First-principles data

At the PW91 level, HfZrTaNb2N5 in Imm2 (remark: doubtful: it includes the strain energy of another functional's geometry) shows a formation enthalpy of -1.32 eV/atom.
At the MACE-MPA-0 (machine-learned potential) level, TeMoO$_6$ in P4/mmm (at a pressure of 2.5 GPa) shows an average volume per atom of 13.9 Å³/atom.